Computed values

monoclinic HfO2 [P21/c], Mg on Hf's site next to W on Hf's site, charge -2, spin 1, about C1 symmetry, nucleus: O with 1 W at 1.96 Å, 1 Hf at 1.99 Å and 1 Mg at 2.17 Å, 1.96 Å from the atom with the most spin | PBEsol on HSE06 geometries | ¹⁷O isotropic hyperfine coupling constant 1.66 MHz | anisotropic ¹⁷O hyperfine coupling constant b (A∥ = a + 2b) -2.82 MHz | ¹⁷O quadrupole coupling constant -2.34 MHz | ∫(ρ↑ − ρ↓) dV over the atom's Voronoi cell 0.074 electrons
HfZrO4 (HZO) [Pc], Mn at the Hf position, polar orthorhombic phase, Hf and Zr in alternate (001) planes, charge +1, spin 2, about C1 symmetry, nucleus: O with 1 Mn at 1.97 Å, 1 Zr at 2.41 Å and 1 Hf at 2.51 Å, 1.97 Å from the atom with the most spin | DD-PBE0 on HSE06 geometries (remark: a state with opposed spins is lower; the ground state is unsure) | ¹⁷O isotropic hyperfine coupling constant -11.3 MHz | anisotropic ¹⁷O hyperfine coupling constant b (A∥ = a + 2b) -29.4 MHz | ¹⁷O quadrupole coupling constant -11.7 MHz | ∫(ρ↑ − ρ↓) dV over the atom's Voronoi cell 0.785 electrons
alpha-alumina [R-3c], defect pair of Zr at the Al position and Zr at the Al position, charge +1, spin 1/2, about D3 symmetry, nucleus: O with 2 Al at 1.86 Å and 2 Zr at 2.16 Å, 2.16 Å from the atom with the most spin, mean of 3 alike | PBEsol on HSE06 geometries | ¹⁷O isotropic hyperfine coupling constant -5.28 MHz | anisotropic ¹⁷O hyperfine coupling constant b (A∥ = a + 2b) -5.06 MHz | ¹⁷O quadrupole coupling constant -2.80 MHz | ∫(ρ↑ − ρ↓) dV over the atom's Voronoi cell 0.051 electrons
monoclinic zirconia, Se at the O position, charge -1, spin 1/2, on the O site with 3 Zr at a mean 2.09 Å, about C1 symmetry, nucleus: O with 4 Zr at 2.15 to 2.27 Å, 2.27 Å from the atom with the most spin | PBEsol on HSE06 geometries | ¹⁷O isotropic hyperfine coupling constant 1.81 MHz | anisotropic ¹⁷O hyperfine coupling constant b (A∥ = a + 2b) -1.87 MHz | ¹⁷O quadrupole coupling constant -0.83 MHz | ∫(ρ↑ − ρ↓) dV over the atom's Voronoi cell 0.023 electrons